compound, functional, remark, result
OH_Se in free-standing monolayer 1T-HfSe2, r2SCAN+rVV10, depends on the cell's size; not checked against measurements, "formation energy when neutral (from O2 gas, H2 gas and solid Se) -1.89 eV"
Se-site Au in free-standing 2H-MoSe2 single layer, rev-vdW-DF2, not checked against measurements, formation energy when neutral (from fcc Au and solid Se) 2.96 eV
Ge on Te's site in free-standing monolayer 2H-MoTe2, r2SCAN+rVV10, not checked against measurements, formation energy when neutral (from diamond-structure Ge and solid Te) 1.64 eV
S-substitutional Te in freestanding ML 1T-PtS2, rev-vdW-DF2, "a lower bound, as the guest's own compounds aren't counted; not checked against measurements", "formation energy when neutral (Pt-rich, with Te from solid Te) -0.16 eV; formation energy when neutral (S-rich, with Te from solid Te) 0.33 eV"
O2 substituting for S in freestanding monolayer 2H-MoS2, HSE06 hybrid DFT, "a lower bound, as the guest's own compounds aren't counted; not checked against measurements", "formation energy when neutral (Mo-rich, with O from O2 gas) -2.80 eV; formation energy when neutral (S-rich, with O from O2 gas) -1.34 eV"
CO substituting for N in freestanding monolayer h-BN, HSE06 hybrid DFT, "depends on the cell's size; a lower bound, as the guest's own compounds aren't counted; not checked against measurements", "formation energy when neutral (B-rich, with C from graphite and O from O2 gas) 0.48 eV; formation energy when neutral (N-rich, with C from graphite and O from O2 gas) 3.15 eV"
monolayer penta-PdSe2 (free-standing) containing Y_Pd, HSE06 hybrid DFT, a hybrid suits the metal reservoir poorly; not checked against measurements, formation energy when neutral (from hcp Y and fcc Pd) -1.57 eV
"1T-SnS2 (monolayer, free-standing), defect: Cu adatom", rev-vdW-DF2, not checked against measurements, formation energy when neutral (from fcc Cu) 0.64 eV